Computed values

At the PBEsol ΔSCF on r2SCAN+rVV10 geometries level, a Cl atom (bonded to Si of the surface) of reacted ClF3 (split into Cl (on Si) and 3 × F (on Si)) on Si(100)-(2×1):Cl with Cl–Si–Si–Cl dimers (coverage 0.85 per nm²) (remark: other products may be lower) shows a core-level Cl 2p3/2 binding energy (from the vacuum level of the adsorbate-free surface, calibrated to one measured line) of 204.17 eV.

At the PBEsol ΔSCF on r2SCAN+rVV10 geometries level, a Cl atom (bonded to Al of the surface; accepting 4 H bonds from N) of reacted Si2Cl6 (split into Cl5H2NSi2 (with NH2 from the slab, with no bond to the surface) and Cl (on Al)) on AlN(0001), with NH2 on three in four of the top Al atoms and NH3 on the rest (coverage 1.00 per nm²) (remark: its lab check passed, but had no case like this; the slab has an unscreened polarization field; the slab's own field lowers the top's lines by roughly 0.55 eV against the substrate's; other products may be lower) shows a core-level Cl 2p3/2 binding energy (from the vacuum level of the adsorbate-free surface, calibrated to one measured line) of 202.97 eV.

At the r2SCAN ΔSCF on r2SCAN+rVV10 geometries level, a Cl atom (in Cl2Ti; bonded to Ti) of the adsorbed product of the step TiCl3* → TiCl2* + Cl* (earlier: TiCl4 dissociates at its bond to Cl) on pristine iridium (111) substrate (coverage 0.98 per nm²) (remark: its lab check passed, but had no case like this; the product may have lower forms) shows a core-level Cl 2p3/2 binding energy (from the Fermi level, calibrated to one measured line) of 198.01 eV.

At the PBEsol ΔSCF on r2SCAN+rVV10 geometries level, a Cl atom (in Cl3Mo; bonded to Mo, and to 3 W of the surface) of the adsorbed product of the step MoCl4* → MoCl3* + Cl* (earlier: MoCl5 dissociates at its bond to Cl) on pristine tungsten (110) substrate (coverage 0.88 per nm²) (remark: its lab check passed, but had no case like this; the product may have lower forms) shows a core-level Cl 2p3/2 binding energy (from the Fermi level, calibrated to one measured line) of 199.92 eV.

At the RPBE ΔSCF on r2SCAN+rVV10 geometries level, a Cl atom (bonded to Zr) of intact adsorbed ZrCl4 on bare Pnma-NiSi(010) (shortest cell edge along b) (coverage 0.89 per nm²) (remark: its lab check passed, but had no case like this; the thin slab distorts; the surface is metastable, as it has a lower form; a bond of the surface opens) shows a core-level Cl 2p3/2 binding energy (from the Fermi level, calibrated to one measured line) of 198.20 eV.

At the RPBE ΔSCF on r2SCAN+rVV10 geometries level, a Cl atom (in ClMoO2; bonded to Mo; accepting 2 H bonds from N) of the adsorbed product of the step N-H* + MoO2Cl2 → N-MoO2Cl* + HCl on TiN(111), with a full layer of NH in the places of the next N (coverage 1.08 per nm²) (remark: its lab check passed, but had no case like this; an idealized termination; the product may have lower forms) shows a core-level Cl 2p3/2 binding energy (from the Fermi level, calibrated to one measured line) of 199.51 eV.

At the r2SCAN ΔSCF on r2SCAN+rVV10 geometries level, a Cl atom (bonded to Zr; one of 2 alike) of intact adsorbed ZrCl4 on bare CoSi2(111), ending in a Si-Co-Si trilayer (coverage 0.91 per nm²) (remark: its lab check passed, but had no case like this; at best metastable, as a reacted form is lower) shows a core-level Cl 2p3/2 binding energy (from the Fermi level, calibrated to one measured line) of 198.07 eV.

At the HSE06 ΔSCF on r2SCAN+rVV10 geometries level, a Cl atom (in Cl3Si; bonded to Si; accepting an H bond from O; one of 3 alike) of reacted SiCl4 (split into Cl3Si (on O) and Cl (on Si)) on dried amorphous SiO2, with strained, exposed Si and 1.4 free OH per nm² (coverage 0.69 per nm²) (remark: its lab check passed, but had no case like this; one small patch, and a learned potential made the glass; the surface is metastable, as it has a lower form; other products may be lower) shows a core-level Cl 2p3/2 binding energy (from the vacuum level of the adsorbate-free surface, calibrated to one measured line) of 206.17 eV.